DFT results

crystal	symmetry	case	theory	remark	result
Cd2 Mg2 Se3 Te1	C2, monoclinic	Cu_{Cd}, 8.33% Cu doping	DFT-r2SCAN	-	total magnetization of the cell 1 μB; largest local magnetic moment (spin contribution) 0.346 μB
In1 Pd1	Pm-3m, cubic	Fe_{Pd}, 6.25% Fe doping	DFT-r2SCAN	doubtful	total magnetization of the cell 2.635 μB
Al1 As1 Ca2 Ge1	P-1, triclinic	Pb_{As}, substitution level 1/6	DFT-PBEsol	doubtful: the moment doesn't fit the electron count, so bands are partly filled on this k-mesh	total magnetization of the cell 0.817 μB; largest local magnetic moment (spin contribution) 0.143 μB
sylvite (KCl)	-	O_{Cl}, 25% O doping	WC	-	total magnetization of the cell 1 μB; largest local magnetic moment (spin contribution) 0.707 μB
ureyite (NaCrSi₂O₆)	-	V_{Na}[0], 40-atom simulation cell	DFT-PBEsol	-	total magnetization of the cell 11 μB; largest local magnetic moment (spin contribution) 2.378 μB
tetragonal SrTiO₃	I4/mcm, tetragonal	Ag_{Ti}, substitution level 1/8	BEEF-vdW	doubtful	total magnetization of the cell 0.111 μB; largest local magnetic moment (spin contribution) 0.030 μB
Bi2 F12 Zn1	-	V_{F}[0] (site 1 of 6) in a sheet, 30-atom simulation cell	DFT (LDA)	doubtful	total magnetization of the cell 0.495 μB; largest local magnetic moment (spin contribution) 0.138 μB
AgMnInTe3	P1	Se substituting for Te (next to 1 Ag, 1 In and 2 Mn), 1 in 18	DFT (LDA)	-	total magnetization of the cell 0.000 μB; largest local magnetic moment (spin contribution) 4.588 μB